Computed values

When LiSbSe<sub>2</sub> [Pmmn, #59] is calculated with r2SCAN+rVV10 (remark: doubtful: it includes the strain energy of another functional's geometry), the relative energy E<sub>rel</sub> (reference: I41/amd ordering) is 8.797 meV per atom.
When NaBiS<sub>2</sub> [P4/mmm, #123] is calculated with MACE-MPA-0 (machine-learned potential), the relative energy E<sub>rel</sub> (reference: I41/amd ordering) is 72.79 meV per atom.